Calculated properties

| Crystal | Space group | Case | Method | Remark | Conduction band minimum below the vacuum level [eV] | experiment |
|---|---|---|---|---|---|---|
| SnZrS3 (010) surface | Pnma, #62 | t_film = 5.5 Å | r²SCAN+D3(BJ) | - | 4.22 | - |
| Hg5S2Te3 (100) surface | I-4m2, #119 | t_film = 8.9 Å | HSEsol | doubtful: the cells may differ in a second way, such as a distortion that only some of them made, so their differences needn't come from the stated change | 4.48 | - |
| Mg2Cd2S3Se (010) surface | Cm, #8 | t_film = 10.3 Å | PBEsol+D3(BJ) | - | 3.88 | - |
| lanthanum orthovanadate (LaVO4) | I4_1/a, #88 | (001) surface plane, t_film = 14.8 Å | HISS | - | 3.14 | - |
| MgZnO2 (100) surface | P-4m2, #115 | t_film = 8.1 Å | HISS | - | 2.72 | - |
| Cd3Zn2Se2Te3 (100) surface | Imm2, #44 | t_film = 4.3 Å | hybrid DFT (HSE06) | - | 3.25 | - |
| Pd2GeO6 | C2/m | sheet, 1 layer | r²SCAN+D3(BJ)-ATM | - | 6.37 | - |
| Cd3ZnS2Te2 (11-20) surface | P3m1, #156 | t_film = 8.5 Å | PBEsol+D3(BJ) | - | 4.03 | - |
| Ga2STe2 (100) surface | Imm2, #44 | t_film = 12.3 Å | DFT (LDA) | - | 4.05 | - |
| AuAsO4 (100) surface | I-4, #82 | t_film = 6.0 Å | DFT (PBEsol) | - | 6.00 | - |
| CdO | I4/mcm | (101) surface, 8.0 Å film | DFT (PBEsol) | - | 4.78 | - |
| BaTiO3 | C2/c | (010) surface, 10.8 Å film | hybrid DFT (HSE06) | - | 1.41 | BaTiO3 (phase not stated): electron affinity 3.82 eV (conduction band minimum relative to vacuum) |
| MgZn3O4 (100) surface | I4/mmm, #139 | t_film = 4.3 Å | DFT (PBEsol) | - | 3.83 | - |
| BaPtTeO6 (11-20) surface | P312, #149 | t_film = 10.5 Å | optPBE-vdW | doubtful: the cells may differ in a second way, such as a distortion that only some of them made, so their differences needn't come from the stated change | 4.86 | - |
| SnGe (10-10) surface | P6_3mc, #186 | H-terminated 11.2 Å slab | DFT (PBEsol) | - | 3.94 | - |
| CsCaInBr6 | P312 | (11-20) surface, 3.6 Å film | DFT (r2SCAN) | - | 3.41 | - |